Calculated properties

With rev-vdW-DF2, we obtain for C2 Mn1 N2 S2 (C2/m) (up-up-down spin configuration) a mean distance to the nearest neighbour of 1.430 Å.
With r²SCAN, we obtain for K1 Ni2 P2 Sb2 (Immm) (+1.5% [010]/[001] shear strain) a mean distance to the nearest neighbour of 2.463 Å, a shortest distance from Sb to its first shell of neighbours of 2.508 Å and a longest distance from Sb to its first shell of neighbours of 2.599 Å.
Calculations on Ge3Si3C4 (Imm2) (+1.5% shear strain between [010] and [100]) with r²SCAN yield a mean distance to the nearest neighbour of 1.958 Å, a shortest distance from C to its first shell of neighbours of 1.924 Å and a longest distance from C to its first shell of neighbours of 2.009 Å.
With HSE06, we obtain for La2TiN2Se2 (I4/mmm) (on the lattice of La2ZrN2Se2) a mean distance to the nearest neighbour of 2.457 Å and a mean distance from the Ti site to its 4 nearest neighbours of 2.140 Å.
With PBEsol, we obtain for Cu2HgGeSeTe3 (Cm) (on the lattice of Cu2HgGeSTe3) a mean distance to the nearest neighbour of 2.462 Å and a mean distance from the Se site to its 3 nearest neighbours of 2.376 Å.
Calculations on LaCo2Ga (P63/mmc) (on the lattice of LaPd2Ga) with r²SCAN yield a mean distance to the nearest neighbour of 2.563 Å and a mean distance from the Co site to its 11 nearest neighbours of 2.974 Å.
Calculations on As2 Hg4 Sr1 (R-3m) (-2.4% [11-20] uniaxial strain, lateral dimensions fixed) with r²SCAN yield a mean distance to the nearest neighbour of 2.913 Å, a shortest distance from As to its first shell of neighbours of 2.835 Å and a longest distance from As to its first shell of neighbours of 3.603 Å.
Calculations on BaRhSO6 (P312) (+2.25% shear strain between [0001] and [11-20]) with r²SCAN yield a mean distance to the nearest neighbour of 1.812 Å, a shortest distance from Ba to its first shell of neighbours of 2.621 Å and a longest distance from Ba to its first shell of neighbours of 2.687 Å.